Relaxed structures from a DFT study of these cases:
- a Si dangling bond (backed by three Si) with added OH near the interface of Al2O3 on Si(001)
- a Si dangling bond (backed by three Si) near the interface of Al2O3 on Si(001)

They can include metastable forms and reference structures, such as a clean host or a free molecule. Learned potentials proposed many of the starting structures, and made any amorphous part.

A periodic cell (Al54H4O94Si104), relaxed in r2SCAN:
256
Lattice="10.8885 0 0 0 10.8885 0 0.0498 0.3116 31.9149" pbc="T T T"
O 1.451 4.239 0.034
O 4.037 7.097 0.105
Si 8.365 2.577 0.541
Si 0.239 5.293 0.522
Si 5.101 5.916 0.53
Si 5.987 10.435 0.512
Si 7.705 8.755 0.605
Si 10.692 0.433 0.673
Si 2.561 3.183 0.694
Si 3.04 8.255 0.709
Si 6.856 1.345 1.837
Si 1.382 6.96 1.802
Si 6.809 6.963 1.828
Si 9.487 9.675 1.849
Si 9.562 4.162 1.867
Si 1.423 1.546 1.952
Si 4.099 4.339 1.98
Si 4.295 9.683 2.003
Si 2.829 0.156 3.236
Si 5.509 2.842 3.152
Si 8.203 5.584 3.158
Si 0.028 8.311 3.163
Si 8.2 0.12 3.324
Si 10.89 2.852 3.316
Si 2.704 5.658 3.308
Si 5.544 8.27 3.359
Si 6.854 4.214 4.543
Si 1.408 9.669 4.548
Si 4.151 1.537 4.596
Si 1.378 4.245 4.639
Si 9.555 6.954 4.556
Si 9.559 1.489 4.667
Si 4.107 6.958 4.664
Si 6.879 9.639 4.699
Si 5.489 5.56 5.946
Si 0.064 0.122 5.959
Si 5.487 0.156 5.984
Si 2.766 2.875 5.964
Si 8.191 2.881 5.971
Si 0.017 5.611 5.969
Si 2.747 8.334 5.974
Si 8.243 8.28 6.008
Si 1.408 1.497 7.327
Si 4.13 4.226 7.322
Si 9.556 4.239 7.334
Si 6.844 6.92 7.333
Si 1.396 6.963 7.336
Si 4.109 9.681 7.339
Si 9.604 9.664 7.339
Si 6.847 1.516 7.35
Si 2.752 0.138 8.706
Si 8.232 0.142 8.688
Si 0.031 2.859 8.683
Si 5.476 2.881 8.694
Si 2.775 5.59 8.678
Si 8.205 5.584 8.71
Si 0.054 8.321 8.709
Si 5.481 8.303 8.683
Si 4.119 1.508 10.034
Si 1.401 4.227 10.028
Si 9.565 6.976 10.049
Si 6.864 9.663 10.037
Si 9.569 1.502 10.085
Si 6.846 4.223 10.067
Si 4.133 6.937 10.065
Si 1.394 9.672 10.092
Si 5.519 0.173 11.364
Si 2.742 2.845 11.384
Si 8.175 2.851 11.44
Si 0.042 5.609 11.37
Si 5.533 5.606 11.441
Si 2.76 8.289 11.421
Si 8.209 8.315 11.437
Si 0.027 0.135 11.474
Si 4.159 4.172 12.694
Si 9.538 4.286 12.711
Si 4.181 9.682 12.675
Si 1.401 1.515 12.809
Si 6.828 1.477 12.839
Si 1.378 6.928 12.784
Si 6.901 6.961 12.855
Si 9.518 9.676 12.853
Si 2.819 5.514 14.011
Si 10.84 2.936 14.061
Si 5.526 8.417 14.105
Si 2.851 10.986 14.063
Si 5.445 2.856 14.169
Si 8.269 5.566 14.232
Si 10.873 8.27 14.171
Si 8.147 0.141 14.281
Si 4.145 6.968 15.263
Si 1.439 4.186 15.369
Si 1.431 9.671 15.373
Si 9.494 1.654 15.527
Si 6.821 4.189 15.54
Si 4.096 1.466 15.563
Si 9.593 6.936 15.692
Si 6.761 9.676 15.724
Si 0.455 0.601 16.422
Si 2.156 2.279 16.577
Si 5.68 5.898 16.65
Si 2.669 8.135 16.62
Si 0.516 5.801 16.763
Si 7.949 2.724 17.048
Si 7.966 8.092 17.036
Si 5.585 0.425 17.102
O 1.57 7.013 17.17
O 6.845 6.895 17.3
O 6.959 1.379 17.517
H 4.881 5.355 17.766
O 3.597 8.72 17.795
H 0.142 0.312 17.851
O 2.2 2.353 18.24
O 0.43 5.033 18.209
O 8.513 8.747 18.404
O 8.281 3.348 18.477
O 5.186 0.372 18.74
Al 1.616 0.852 19.289
Al 1.069 3.626 19.251
O 1.511 10.027 19.279
Al 7.021 0.886 19.415
Al 3.741 8.27 19.454
O 8.783 0.611 19.605
O 2.512 4.671 19.587
O 5.443 7.624 19.591
O 0.345 2.053 19.681
O 5.434 4.698 19.826
Al 1.172 6.049 19.751
O 7.931 5.619 19.86
Al 8.65 9.637 19.938
Al 6.268 6.163 20.024
O 2.259 7.474 20.003
Al 7.629 3.781 20.148
O 10.701 7.208 20.092
O 6.583 2.295 20.322
O 6.909 10.165 20.325
Al 4.437 0.203 20.428
Al 0.868 8.782 20.355
O 2.894 1.049 20.516
Al 9.833 1.604 20.629
Al 3.916 4.428 20.572
O 0.293 4.68 20.581
Al 9.131 6.635 20.704
O 4.288 9.394 20.712
O 10.18 9.631 20.803
Al 6.032 8.706 20.98
O 8.091 8.111 21.091
O 9.074 3.137 21.163
O 4.142 3.038 21.631
O 6.113 6.629 21.778
O 5.231 0.731 21.933
O 10.623 0.934 22.043
O 3.416 5.5 21.998
Al 2.82 1.911 22.064
Al 5.857 2.501 22.071
O 6.935 4.06 22.057
Al 10.446 4.439 22.148
O 1.391 9.215 22.111
O 9.093 5.693 22.233
O 1.532 3.119 22.379
Al 10.654 10.037 22.515
Al 4.661 6.469 22.748
O 6.227 9.139 22.747
O 7.375 1.671 22.911
Al 8.219 8.446 22.893
Al 6.677 10.932 22.915
Al 8.334 3.121 22.974
Al 2.183 4.649 22.974
O 0.728 5.608 23.061
Al 7.233 5.578 23.099
O 10.009 8.307 23.179
O 2.186 0.895 23.338
O 3.993 7.964 23.267
O 8.363 10.22 23.253
O 10.078 3.171 23.447
Al 2.44 8.773 23.411
Al 0.435 1.81 23.513
O 5.304 2.732 23.974
O 5.497 5.572 23.982
Al 10.914 6.995 23.954
O 7.665 7.149 23.959
O 10.761 10.825 24.245
O 7.961 4.351 24.312
Al 4.994 9.179 24.281
O 3.003 4.132 24.425
O 5.749 10.83 24.51
O 1.476 7.847 24.576
Al 4.762 4.209 24.708
O 3.218 9.763 24.725
Al 9.148 10.483 24.837
Al 2.161 0.45 25.092
Al 5.087 1.424 25.098
O 1.049 2.062 25.298
O 10.255 6.168 25.363
Al 8.876 5.069 25.599
Al 7.414 7.678 25.649
O 3.458 1.582 25.708
O 5.727 8.292 25.65
O 8.574 9.042 25.697
Al 2.319 3.172 25.854
O 8.561 0.596 26.197
Al 2.015 8.445 26.199
O 1.45 10.228 26.435
O 4.5 4.35 26.486
O 1.85 4.922 26.543
O 7.721 6.099 26.453
O 5.884 2.013 26.577
O 9.88 4.228 26.813
O 3.485 7.44 26.756
Al 0.28 5.759 26.927
Al 3.389 5.707 27.058
Al 7.367 1.374 27.189
O 0.819 7.53 27.186
Al 5.194 8.113 27.415
Al 8.249 9.762 27.353
O 2.744 2.901 27.739
Al 4.734 2.876 27.68
O 7.273 8.302 27.688
Al 0.423 10.865 27.742
Al 9.688 2.985 27.996
O 9.953 9.726 27.963
O 7.975 2.658 28.176
Al 7.633 6.603 28.183
O 7.069 10.89 28.235
O 10.627 1.524 28.334
O 5.672 6.56 28.275
O 4.688 9.44 28.361
O 9.473 6.863 28.487
Al 10.655 8.134 28.489
O 0.532 5.223 28.688
O 4.438 1.367 28.794
O 3.329 5.286 28.842
O 5.615 3.787 28.95
Al 1.921 4.198 28.886
O 1.811 10.944 28.931
Al 2.705 1.549 28.951
Al 5.449 10.767 29.109
O 7.973 5.237 29.305
Al 5.013 5.409 29.414
Al 7.296 3.648 29.528
Al 9.826 5.413 29.618
O 9.912 3.517 29.687
O 1.652 2.694 29.9
O 0.602 8.569 29.881
Al 10.855 2.075 30.181
H 7.548 9.301 30.343
Al 1.414 9.942 30.373
O 5.766 10.857 30.827
O 8.068 8.721 30.914
O 0.4 0.428 31.025
O 5.519 5.542 31.038
O 7.534 3.153 31.147
O 10.302 6.021 31.166
H 3.431 2.869 31.533
O 2.639 9.628 31.498
O 9.782 1.979 31.878

A periodic cell (Al54H4O94Si104), relaxed in r2SCAN:
256
Lattice="10.8885 0 0 0 10.8885 0 0.0498 0.3116 31.9149" pbc="T T T"
O 1.444 4.247 0.03
O 4.043 7.078 0.11
Si 0.233 5.298 0.528
Si 5.12 5.912 0.535
Si 6.025 10.415 0.476
Si 8.365 2.579 0.556
Si 7.782 8.749 0.599
Si 10.696 0.448 0.701
Si 2.563 3.197 0.692
Si 3.044 8.24 0.701
Si 6.865 1.328 1.839
Si 1.386 6.959 1.812
Si 6.829 6.976 1.826
Si 9.565 4.165 1.878
Si 9.501 9.696 1.9
Si 1.439 1.558 1.962
Si 4.109 4.34 1.984
Si 4.315 9.68 1.974
Si 2.853 0.156 3.226
Si 5.519 2.836 3.151
Si 8.21 5.591 3.166
Si 0.045 8.315 3.183
Si 0.013 2.861 3.325
Si 2.715 5.659 3.314
Si 8.204 0.137 3.353
Si 5.553 8.275 3.352
Si 6.863 4.213 4.545
Si 4.162 1.536 4.6
Si 1.389 4.25 4.649
Si 9.565 6.956 4.566
Si 1.432 9.675 4.553
Si 9.572 1.501 4.683
Si 4.121 6.963 4.664
Si 6.882 9.641 4.708
Si 5.5 5.562 5.947
Si 0.081 0.126 5.964
Si 5.495 0.158 5.993
Si 2.777 2.874 5.969
Si 8.201 2.89 5.982
Si 0.028 5.615 5.979
Si 2.764 8.338 5.98
Si 8.25 8.283 6.014
Si 1.42 1.499 7.335
Si 4.141 4.228 7.325
Si 9.566 4.245 7.345
Si 6.854 6.921 7.339
Si 1.41 6.968 7.341
Si 4.121 9.684 7.35
Si 9.615 9.668 7.341
Si 6.858 1.519 7.357
Si 2.762 0.141 8.715
Si 8.244 0.144 8.693
Si 0.041 2.861 8.69
Si 5.486 2.884 8.7
Si 2.786 5.592 8.683
Si 8.215 5.588 8.719
Si 0.065 8.325 8.713
Si 5.492 8.304 8.691
Si 4.129 1.511 10.041
Si 1.411 4.231 10.034
Si 6.876 9.666 10.043
Si 9.579 1.504 10.092
Si 6.856 4.226 10.074
Si 4.143 6.939 10.072
Si 9.575 6.981 10.056
Si 1.402 9.674 10.099
Si 5.529 0.175 11.37
Si 2.751 2.847 11.391
Si 8.184 2.853 11.447
Si 0.051 5.612 11.376
Si 5.542 5.608 11.448
Si 2.768 8.29 11.428
Si 8.219 8.318 11.444
Si 0.035 0.137 11.482
Si 4.167 4.174 12.702
Si 9.546 4.288 12.717
Si 4.19 9.684 12.68
Si 1.41 1.517 12.815
Si 6.837 1.479 12.845
Si 1.386 6.93 12.791
Si 6.91 6.963 12.862
Si 9.526 9.678 12.861
Si 2.826 5.515 14.018
Si 10.848 2.938 14.068
Si 5.533 8.418 14.111
Si 2.859 10.987 14.069
Si 5.453 2.857 14.176
Si 8.277 5.567 14.239
Si 10.881 8.271 14.178
Si 8.154 0.143 14.289
Si 4.152 6.97 15.271
Si 1.446 4.188 15.377
Si 1.439 9.672 15.379
Si 9.501 1.656 15.534
Si 6.829 4.191 15.547
Si 4.102 1.468 15.57
Si 9.599 6.939 15.699
Si 6.768 9.677 15.731
Si 0.461 0.602 16.428
Si 2.162 2.28 16.584
Si 2.674 8.136 16.628
Si 5.686 5.899 16.657
Si 0.52 5.802 16.771
Si 7.972 8.094 17.044
Si 5.591 0.426 17.108
Si 7.954 2.725 17.056
O 1.575 7.014 17.176
O 6.85 6.896 17.305
O 6.964 1.38 17.524
H 4.888 5.356 17.773
O 3.6 8.72 17.804
H 0.148 0.312 17.856
O 2.203 2.353 18.247
O 0.43 5.034 18.217
O 8.515 8.748 18.412
O 8.287 3.349 18.485
O 5.19 0.372 18.746
Al 1.616 0.851 19.295
Al 1.071 3.627 19.258
O 1.508 10.026 19.288
Al 7.024 0.886 19.422
Al 3.743 8.268 19.463
O 8.785 0.61 19.613
O 2.513 4.673 19.593
O 5.446 7.622 19.601
O 0.346 2.053 19.687
O 5.434 4.698 19.834
Al 1.173 6.049 19.759
O 7.932 5.618 19.869
Al 8.651 9.636 19.947
Al 6.269 6.161 20.036
O 2.26 7.474 20.012
O 10.702 7.207 20.101
Al 7.634 3.781 20.157
O 6.586 2.296 20.329
O 6.911 10.165 20.333
Al 4.438 0.202 20.433
Al 0.867 8.781 20.365
O 2.894 1.047 20.522
Al 9.835 1.604 20.636
Al 3.916 4.428 20.579
O 0.296 4.679 20.59
Al 9.132 6.635 20.714
O 4.29 9.394 20.718
O 10.18 9.628 20.813
Al 6.034 8.705 20.988
O 8.09 8.11 21.1
O 9.077 3.137 21.171
O 4.142 3.035 21.634
O 6.113 6.626 21.789
O 5.233 0.731 21.937
O 10.626 0.932 22.047
O 3.416 5.497 22.007
Al 2.82 1.909 22.069
Al 5.857 2.501 22.077
O 6.937 4.06 22.065
O 1.388 9.212 22.122
Al 10.447 4.436 22.156
O 9.095 5.692 22.242
O 1.533 3.116 22.386
Al 10.649 10.036 22.525
Al 4.661 6.467 22.759
O 6.228 9.137 22.754
O 7.375 1.671 22.919
Al 8.219 8.446 22.904
Al 6.679 10.931 22.917
Al 8.335 3.12 22.984
Al 2.182 4.647 22.983
O 0.727 5.605 23.074
Al 7.233 5.577 23.11
O 10.008 8.303 23.191
O 8.367 10.222 23.25
O 2.189 0.892 23.344
O 3.99 7.963 23.27
Al 2.437 8.77 23.42
Al 0.434 1.805 23.521
O 10.079 3.168 23.456
O 5.3 2.733 23.974
O 5.496 5.569 23.993
Al 10.914 6.993 23.965
O 7.666 7.148 23.971
O 7.966 4.351 24.32
Al 4.994 9.177 24.285
O 10.758 10.825 24.25
O 3 4.131 24.434
O 5.749 10.828 24.513
O 1.475 7.845 24.591
Al 4.76 4.206 24.718
O 3.218 9.758 24.734
Al 9.139 10.5 24.842
Al 2.167 0.45 25.096
Al 5.09 1.425 25.098
O 1.052 2.058 25.306
O 10.26 6.174 25.384
Al 8.88 5.068 25.608
O 3.462 1.581 25.713
Al 7.405 7.679 25.66
O 5.714 8.282 25.651
O 8.542 9.066 25.7
Al 2.32 3.169 25.863
O 8.58 0.643 26.179
Al 2.024 8.448 26.207
O 1.452 10.231 26.436
O 4.49 4.338 26.496
O 7.72 6.093 26.456
O 5.887 2.026 26.57
O 1.849 4.919 26.555
O 9.882 4.229 26.828
O 3.483 7.431 26.765
Al 0.287 5.755 26.941
Al 3.391 5.699 27.072
Al 7.37 1.383 27.175
O 0.834 7.537 27.219
Al 5.193 8.102 27.421
Al 8.225 9.75 27.372
O 2.726 2.885 27.745
Al 4.725 2.855 27.685
O 7.257 8.281 27.673
Al 0.405 10.874 27.724
O 9.945 9.727 27.932
Al 9.68 2.981 28.006
O 7.971 2.651 28.19
Al 7.619 6.589 28.186
O 7.053 10.89 28.197
O 10.622 1.523 28.343
O 5.663 6.539 28.277
O 4.684 9.421 28.373
O 9.46 6.866 28.503
Al 10.634 8.143 28.479
O 0.534 5.223 28.704
O 4.424 1.339 28.772
Al 2.694 1.516 28.95
Al 1.917 4.18 28.894
O 3.322 5.272 28.856
O 1.778 10.911 28.938
O 5.604 3.768 28.961
Al 5.463 10.745 29.111
O 7.97 5.225 29.308
Al 5.008 5.393 29.424
Al 7.286 3.638 29.539
Al 9.822 5.404 29.624
O 9.915 3.515 29.697
O 1.652 2.673 29.908
O 0.408 8.604 29.969
Al 10.852 2.071 30.194
Al 1.358 9.929 30.387
O 5.725 10.914 30.826
H 9.255 8.369 30.912
O 5.533 5.535 31.042
O 8.338 8.682 30.975
O 0.399 0.434 31.053
O 7.538 3.158 31.161
O 10.288 6.04 31.173
H 3.431 2.888 31.529
O 2.616 9.563 31.456
O 9.786 1.988 31.896

A periodic cell (Al54H4O94Si104), relaxed in HSE06:
256
Lattice="10.8885 0 0 0 10.8885 0 0.0498 0.3116 31.9149" pbc="T T T"
O 1.4 4.237 0.074
O 4.015 7.084 0.129
Si 0.203 5.302 0.543
Si 5.095 5.92 0.539
Si 6.01 10.408 0.49
Si 8.361 2.578 0.553
Si 7.75 8.737 0.638
Si 10.685 0.459 0.69
Si 2.526 3.196 0.717
Si 3.021 8.244 0.724
Si 6.856 1.328 1.838
Si 1.366 6.959 1.826
Si 9.538 4.168 1.89
Si 6.791 6.974 1.86
Si 9.488 9.704 1.901
Si 1.413 1.557 1.984
Si 4.091 4.34 1.985
Si 4.3 9.679 1.992
Si 5.505 2.835 3.15
Si 2.836 0.157 3.238
Si 8.185 5.591 3.181
Si 0.027 8.322 3.189
Si 10.879 2.865 3.336
Si 2.7 5.659 3.32
Si 8.192 0.14 3.355
Si 5.53 8.279 3.377
Si 4.149 1.54 4.603
Si 6.843 4.21 4.553
Si 9.548 6.961 4.569
Si 1.416 9.676 4.56
Si 9.553 1.504 4.691
Si 1.373 4.252 4.653
Si 4.098 6.963 4.677
Si 6.87 9.647 4.714
Si 0.067 0.13 5.965
Si 5.483 0.164 5.995
Si 2.764 2.878 5.969
Si 8.183 2.892 5.988
Si 0.014 5.62 5.979
Si 5.484 5.563 5.951
Si 2.745 8.341 5.988
Si 8.238 8.288 6.018
Si 1.409 1.502 7.334
Si 4.127 4.23 7.327
Si 9.554 4.249 7.343
Si 6.841 6.924 7.337
Si 1.394 6.97 7.345
Si 4.11 9.688 7.348
Si 9.604 9.672 7.342
Si 6.844 1.522 7.361
Si 2.752 0.145 8.711
Si 8.235 0.149 8.69
Si 0.032 2.866 8.685
Si 5.474 2.889 8.7
Si 2.775 5.596 8.681
Si 8.205 5.594 8.714
Si 0.054 8.331 8.713
Si 5.482 8.309 8.686
Si 4.119 1.514 10.037
Si 1.404 4.233 10.028
Si 6.869 9.669 10.036
Si 9.572 1.509 10.086
Si 6.847 4.232 10.067
Si 4.135 6.944 10.065
Si 9.566 6.985 10.05
Si 1.395 9.68 10.094
Si 5.525 0.181 11.359
Si 2.744 2.852 11.385
Si 8.178 2.861 11.436
Si 0.047 5.617 11.364
Si 5.536 5.616 11.439
Si 2.763 8.297 11.419
Si 8.213 8.324 11.436
Si 0.032 0.144 11.473
Si 4.163 4.181 12.689
Si 9.544 4.294 12.701
Si 4.188 9.69 12.668
Si 1.406 1.523 12.809
Si 6.832 1.487 12.831
Si 1.384 6.935 12.778
Si 9.524 9.684 12.847
Si 6.906 6.968 12.851
Si 2.824 5.522 14.004
Si 10.843 2.945 14.052
Si 5.531 8.424 14.098
Si 2.863 10.996 14.056
Si 5.453 2.868 14.16
Si 8.28 5.575 14.22
Si 10.881 8.278 14.16
Si 8.154 0.151 14.267
Si 4.157 6.97 15.258
Si 1.441 4.195 15.357
Si 1.447 9.673 15.356
Si 9.501 1.659 15.513
Si 6.838 4.199 15.527
Si 4.106 1.479 15.552
Si 9.602 6.945 15.679
Si 6.773 9.688 15.708
Si 0.472 0.609 16.392
Si 2.159 2.288 16.557
Si 5.702 5.907 16.64
Si 2.678 8.135 16.61
Si 0.521 5.807 16.756
Si 7.959 2.73 17.036
Si 7.979 8.108 17.02
Si 5.604 0.439 17.083
O 1.572 7.021 17.141
O 6.857 6.918 17.274
O 6.975 1.385 17.499
H 0.164 0.32 17.822
H 4.926 5.354 17.766
O 3.592 8.709 17.796
O 2.18 2.359 18.219
O 0.444 5.046 18.205
O 8.522 8.76 18.386
O 8.287 3.348 18.466
O 5.205 0.383 18.718
Al 1.068 3.628 19.246
Al 1.613 0.855 19.28
O 1.488 10.035 19.286
Al 7.032 0.891 19.401
Al 3.732 8.264 19.454
O 8.788 0.608 19.602
O 2.503 4.668 19.604
O 5.43 7.606 19.621
O 0.348 2.053 19.682
O 5.413 4.701 19.83
Al 1.163 6.045 19.754
O 7.921 5.61 19.863
Al 8.649 9.634 19.928
O 2.246 7.475 19.998
Al 7.641 3.773 20.141
Al 6.261 6.149 20.055
O 10.693 7.201 20.096
O 6.587 2.297 20.309
O 6.912 10.166 20.304
Al 4.45 0.216 20.401
Al 0.856 8.78 20.355
O 2.905 1.058 20.492
Al 9.837 1.599 20.626
Al 3.907 4.424 20.585
O 0.283 4.673 20.574
Al 9.122 6.63 20.704
O 4.29 9.411 20.681
O 10.168 9.619 20.808
Al 6.027 8.724 20.962
O 8.078 8.105 21.082
O 9.073 3.128 21.156
O 4.142 3.029 21.633
O 6.122 6.599 21.801
O 5.238 0.731 21.912
O 10.62 0.923 22.036
O 3.417 5.489 22.017
Al 2.822 1.897 22.053
Al 5.861 2.497 22.061
O 6.94 4.05 22.056
Al 10.442 4.436 22.142
O 1.376 9.198 22.113
O 9.092 5.689 22.23
O 1.543 3.107 22.384
Al 10.644 10.028 22.517
O 6.22 9.136 22.729
Al 4.666 6.46 22.76
O 7.371 1.667 22.906
Al 8.21 8.439 22.887
Al 6.672 10.928 22.903
Al 8.334 3.117 22.965
Al 2.18 4.637 22.983
O 0.726 5.597 23.057
Al 7.232 5.571 23.101
O 9.999 8.297 23.183
O 8.353 10.212 23.247
O 2.18 0.876 23.318
O 3.989 7.961 23.252
O 10.08 3.161 23.43
Al 2.431 8.757 23.405
Al 0.438 1.799 23.499
Al 10.91 6.985 23.947
O 5.299 2.729 23.968
O 5.495 5.563 23.995
O 7.662 7.146 23.961
O 10.75 10.818 24.238
O 7.975 4.349 24.306
Al 4.986 9.172 24.269
O 2.993 4.144 24.448
O 5.733 10.823 24.488
O 1.474 7.831 24.573
Al 4.759 4.199 24.71
O 3.204 9.742 24.719
Al 9.136 10.481 24.832
Al 2.155 0.435 25.073
Al 5.09 1.419 25.085
O 1.057 2.048 25.284
O 10.276 6.15 25.365
Al 8.885 5.066 25.595
O 5.713 8.286 25.637
O 3.458 1.562 25.674
Al 7.404 7.68 25.65
O 8.556 9.048 25.692
Al 2.341 3.134 25.848
O 8.555 0.606 26.179
Al 2.02 8.44 26.189
O 7.736 6.098 26.445
O 1.454 10.224 26.433
O 4.511 4.335 26.486
O 5.881 2.006 26.567
O 1.86 4.877 26.618
O 9.88 4.226 26.819
O 3.482 7.426 26.751
Al 0.286 5.749 26.931
Al 3.421 5.696 27.065
Al 7.364 1.366 27.181
O 0.823 7.524 27.188
Al 5.203 8.107 27.412
Al 8.234 9.752 27.356
O 2.772 2.86 27.714
Al 4.745 2.857 27.689
O 7.255 8.282 27.65
Al 0.42 10.869 27.732
O 9.952 9.729 27.922
Al 9.678 2.982 28
O 7.971 2.645 28.179
Al 7.626 6.594 28.172
O 7.063 10.882 28.211
O 10.627 1.526 28.33
O 5.667 6.539 28.263
O 4.699 9.42 28.372
O 9.453 6.887 28.522
Al 10.646 8.146 28.463
O 0.521 5.236 28.695
O 4.446 1.344 28.789
Al 1.918 4.193 28.787
O 3.338 5.266 28.836
Al 2.717 1.534 28.949
O 1.796 10.939 28.939
O 5.62 3.776 28.96
Al 5.472 10.738 29.123
O 7.978 5.227 29.29
Al 5.016 5.398 29.419
Al 7.303 3.64 29.534
Al 9.825 5.41 29.619
O 9.911 3.516 29.687
O 1.658 2.711 29.854
O 0.496 8.612 29.903
Al 10.874 2.087 30.172
Al 1.38 9.949 30.383
O 5.719 10.895 30.84
O 0.409 0.458 31.047
O 5.516 5.562 31.041
H 9.098 8.085 31.006
O 8.29 8.615 31.028
O 7.54 3.172 31.16
O 10.268 6.048 31.179
H 3.369 2.875 31.544
O 2.59 9.587 31.503
O 9.784 1.998 31.894
